Calculated properties

Compound, Symmetry, Case, Method, Remark, Result
o-hafnium(IV) oxide, Pca21, titanium substituting for hafnium next to an oxygen-site vacancy, r2SCAN, -, E_b (energy released on pairing) for (Ti_Hf-V_O)²⁺ formed from Ti_Hf⁰ + V_O²⁺ 0.64 eV; E_b (energy released on pairing) for (Ti_Hf-V_O)⁺ formed from Ti_Hf⁻ + V_O²⁺ 1.14 eV; E_b (energy released on pairing) for (Ti_Hf-V_O)⁻ formed from Ti_Hf⁻ + V_O⁰ 0.29 eV; E_b (energy released on pairing) for (Ti_Hf-V_O)²⁻ formed from Ti_Hf²⁻ + V_O⁰ 0.32 eV; E_b (energy released on pairing) for (Ti_Hf-V_O)⁴⁻ formed from Ti_Hf²⁻ + V_O²⁻ -0.06 eV
quartz (silicon(IV) oxide), P3221, arsenic substituting for silicon next to zirconium substituting for silicon, HSE06, the host may rearrange around As_Si–Zr_Si(-1), E_b (energy released on pairing) for (As_Si-Zr_Si)⁻ formed from As_Si⁻ + Zr_Si⁰ 0.99 eV
monoclinic zirconium(IV) oxide, -, carbon substituting for oxygen next to gallium substituting for zirconium, r2SCAN, the host may rearrange around C_O–Ga_Zr(+5); C_O–Ga_Zr(+5) may not be converged; C_O(+6) may not be converged, E_b (energy released on pairing) for (C_O-Ga_Zr)⁵⁺ formed from C_O⁶⁺ + Ga_Zr⁻ 2.35 eV
monoclinic gallium sesquioxide, -, fluorine substituting for oxygen next to an oxygen self-interstitial, r2SCAN, F_O–O_i(-1) has rearranged away from the named sites, E_b (energy released on pairing) for (F_O-O_i)⁻ formed from F_O⁺ + O_i²⁻ 2.85 eV
α-aluminum(III) oxide, -, chlorine substituting for oxygen next to zirconium substituting for aluminum, HSE06, Cl_O–Zr_Al(-2) has rearranged away from the named sites; the host may rearrange around Cl_O–Zr_Al(-2); the host may rearrange around Cl_O(-1), E_b (energy released on pairing) for (Cl_O-Zr_Al)²⁻ formed from Cl_O⁻ + Zr_Al⁻ 1.28 eV
elemental silicon, -, substitutional aluminum impurity next to fluorine in an interstitial position, HSE06, -, E_b (energy released on pairing) for (Al_Si-F_i)⁰ formed from Al_Si⁻ + F_i⁺ 1.27 eV